DFT results

compound	symmetry	case	functional	electron work function [eV]
Li2NbF6	P-31m	(11-20) surface, 9.9 Å film	r²SCAN	4.41
MgYAl	-	(10-10) thin film, film thickness ~9 Å	r²SCAN	3.57